crystal	space group	theory	remark	formation energy per atom [eV atom⁻¹]
FeNi2Ag	#166	DFT-LDA	doubtful: it includes the strain energy of another functional's geometry	0.21
Cs3RbTl2In2Te4	#6	DFT (PBEsol)	-	-0.59